{"compound": "Au5Zn4Ge", "space_group": "P4/mmm", "system": "at 16 GPa", "method": "rev-vdW-DF2", "DOS within ~0.2 eV of EF [states/eV per atom]": 0.216}
{"compound": "TiPtAu7", "space_group": "Imm2", "method": "SG4", "remark": "doubtful: it relaxed to a cell whose proportions differ from the given one's by over 8%", "DOS within ~0.2 eV of EF [states/eV per atom]": 0.795}
{"compound": "ordered YTe0.5S0.5", "space_group": "R-3m", "method": "AM05", "DOS within ~0.2 eV of EF [states/eV per atom]": 0.369, "average vF [10⁵ m/s]": 3.675}
{"compound": "TaRh2Al5", "space_group": "I4/mmm", "method": "HSE06", "DOS within ~0.2 eV of EF [states/eV per atom]": 0.116, "G_Hill [GPa]": 103.2, "Young's modulus (Voigt–Reuss–Hill average) [GPa]": 255.7, "elastic tensor component C11 [GPa]": 291.9, "elastic tensor component C12 [GPa]": 99.23, "elastic tensor component C13 [GPa]": 105.7}